Sc2GeSiO7 (space group Cm)
functional: DFT (LDA)
electron effective mass m*: 2.18 mₑ

Pb6OSe5 (space group C2/m)
functional: DFT (r2SCAN)
remark: doubtful
electron effective mass m*: 0.16 mₑ

Zn4InScO7 (space group P63/mmc)
functional: DFT (LDA)
electron effective mass m*: 0.20 mₑ

Zr2N2O (space group #9)
functional: DFT (PBE)
electron effective mass m*: 1.22 mₑ

RbThCuS3 (space group #63)
functional: DFT (r2SCAN)
electron effective mass m*: 1.05 mₑ

ordered Sn0.5GeSi1.5N4 (space group #5), +2% biaxial strain in (001), no Poisson relaxation
functional: DFT (PBEsol)
electron effective mass m*: 0.28 mₑ

Sc2ZrSiO7 (space group Cmc21)
functional: DFT (LDA)
electron effective mass m*: 3.42 mₑ

B3Ta3N8 (space group #6)
functional: DFT (PBE)
electron effective mass m*: 1.18 mₑ